Computed values

Y4Au2Zn (R-3m) by r2SCAN meta-GGA => reflectivity for light of wavelength 450 nm 31 %, reflectivity for light of wavelength 550 nm 42 %, reflectivity for light of wavelength 633 nm 52 %, reflectivity for light of wavelength 650 nm 54 %
Ca2RhPt3Sn4 (P-4m2) by r2SCAN meta-GGA => reflectivity for light of wavelength 450 nm 43 %, reflectivity for light of wavelength 550 nm 61 %, reflectivity for light of wavelength 633 nm 66 %, reflectivity for light of wavelength 650 nm 66 %
MoRh6Pt2 (C2/m) by r2SCAN meta-GGA => reflectivity for light of wavelength 450 nm 73 %, reflectivity for light of wavelength 550 nm 76 %, reflectivity for light of wavelength 633 nm 77 %, reflectivity for light of wavelength 650 nm 78 %
NiGe2 (Fm-3m) by r2SCAN meta-GGA => reflectivity for light of wavelength 450 nm 60 %, reflectivity for light of wavelength 550 nm 67 %, reflectivity for light of wavelength 633 nm 55 %, reflectivity for light of wavelength 650 nm 54 %
Sr3Mg2Au4Ga2 (P-3m1) by r2SCAN meta-GGA => reflectivity for light of wavelength 450 nm 69 %, reflectivity for light of wavelength 550 nm 69 %, reflectivity for light of wavelength 633 nm 66 %, reflectivity for light of wavelength 650 nm 65 %
Sn4AsTe2Se (P2/m) by r²SCAN+rVV10 => reflectivity for light of wavelength 450 nm 71 %, reflectivity for light of wavelength 550 nm 72 %, reflectivity for light of wavelength 633 nm 73 %, reflectivity for light of wavelength 650 nm 73 %
MgHfRhIr (F-43m) by r2SCAN meta-GGA => reflectivity for light of wavelength 450 nm 36 %, reflectivity for light of wavelength 550 nm 48 %, reflectivity for light of wavelength 633 nm 59 %, reflectivity for light of wavelength 650 nm 62 %
Sc6InS4 (Cmcm) by r2SCAN meta-GGA => reflectivity for light of wavelength 450 nm 35 %, reflectivity for light of wavelength 550 nm 49 %, reflectivity for light of wavelength 633 nm 57 %, reflectivity for light of wavelength 650 nm 58 %
IrZnSn4 (C2/m) by r2SCAN meta-GGA => reflectivity for light of wavelength 450 nm 62 %, reflectivity for light of wavelength 550 nm 61 %, reflectivity for light of wavelength 633 nm 62 %, reflectivity for light of wavelength 650 nm 62 %
La2Rh2Si (C2/c) by r2SCAN meta-GGA => reflectivity for light of wavelength 450 nm 50 %, reflectivity for light of wavelength 550 nm 50 %, reflectivity for light of wavelength 633 nm 53 %, reflectivity for light of wavelength 650 nm 54 %
Ti6BTe2 (P-62m) by r2SCAN meta-GGA => reflectivity for light of wavelength 450 nm 46 %, reflectivity for light of wavelength 550 nm 54 %, reflectivity for light of wavelength 633 nm 56 %, reflectivity for light of wavelength 650 nm 57 %
SrLa2Ag2 (P4/mbm) by r2SCAN meta-GGA => reflectivity for light of wavelength 450 nm 47 %, reflectivity for light of wavelength 550 nm 59 %, reflectivity for light of wavelength 633 nm 62 %, reflectivity for light of wavelength 650 nm 62 %